First-principles data

Q: What does r2SCAN+rVV10 give for Ba1 Rh1 (space group R3̄m)?
A: The optical absorption per unit volume of a small spherical particle in water between 400 and 700 nm is 16 μm²/μm³ and the optical absorption per unit volume of a small spherical particle in water between 700 and 1350 nm is 6.9 μm²/μm³.

Q: What does r²SCAN give for C1 Pu3 Sb1 (space group Pm3̄m)?
A: The optical absorption per unit volume of a small spherical particle in water between 400 and 700 nm is 14 μm²/μm³ and the optical absorption per unit volume of a small spherical particle in water between 700 and 1350 nm is 4.9 μm²/μm³.

Q: What does r²SCAN give for C14 Laves phase TbRe₂?
A: The optical absorption per unit volume of a small spherical particle in water between 400 and 700 nm is 12 μm²/μm³ and the optical absorption per unit volume of a small spherical particle in water between 700 and 1350 nm is 3.3 μm²/μm³.

Q: What does r²SCAN give for Mo4Rh5Zn (space group P4/mmm)?
A: The optical absorption per unit volume of a small spherical particle in water between 400 and 700 nm is 7.9 μm²/μm³ and the optical absorption per unit volume of a small spherical particle in water between 700 and 1350 nm is 3.1 μm²/μm³.

Task: estimate the r²SCAN result for Ag1 Cu1 F6 Ge1 (space group P3̄1c).
Answer: optical absorption per unit volume of a small spherical particle in water between 400 and 700 nm 1.7 μm²/μm³ and optical absorption per unit volume of a small spherical particle in water between 700 and 1350 nm 1.4 μm²/μm³

Task: estimate the r²SCAN result for Cu1 Ga1 Ni1 Sc1 (space group F4̄3m).
Answer: optical absorption per unit volume of a small spherical particle in water between 400 and 700 nm 21 μm²/μm³ and optical absorption per unit volume of a small spherical particle in water between 700 and 1350 nm 6.0 μm²/μm³

Task: estimate the r2SCAN+rVV10 result for Ag4 Ba2 Bi3 Sn1 (space group P4̄m2).
Answer: optical absorption per unit volume of a small spherical particle in water between 400 and 700 nm 16 μm²/μm³ and optical absorption per unit volume of a small spherical particle in water between 700 and 1350 nm 9.9 μm²/μm³

Task: estimate the r²SCAN result for Ba2 Nb1 O6 Ta1 (space group Fm3̄m).
Answer: optical absorption per unit volume of a small spherical particle in water between 400 and 700 nm 14 μm²/μm³ and optical absorption per unit volume of a small spherical particle in water between 700 and 1350 nm 46 μm²/μm³

Task: estimate the r²SCAN result for Ni3 Pt4 Ta2 (space group C2/m).
Answer: optical absorption per unit volume of a small spherical particle in water between 400 and 700 nm 8.7 μm²/μm³ and optical absorption per unit volume of a small spherical particle in water between 700 and 1350 nm 4.0 μm²/μm³

Task: estimate the r²SCAN result for AgAuZn4 (space group C2/m).
Answer: optical absorption per unit volume of a small spherical particle in water between 400 and 700 nm 12 μm²/μm³ and optical absorption per unit volume of a small spherical particle in water between 700 and 1350 nm 2.5 μm²/μm³

Q: What does r²SCAN give for Ir2 Mg3 P2 (space group Cmcm)?
A: The optical absorption per unit volume of a small spherical particle in water between 400 and 700 nm is 17 μm²/μm³ and the optical absorption per unit volume of a small spherical particle in water between 700 and 1350 nm is 6.0 μm²/μm³.

Q: What does r²SCAN give for MgInGa (space group Amm2)?
A: The optical absorption per unit volume of a small spherical particle in water between 400 and 700 nm is 5.1 μm²/μm³ and the optical absorption per unit volume of a small spherical particle in water between 700 and 1350 nm is 1.2 μm²/μm³.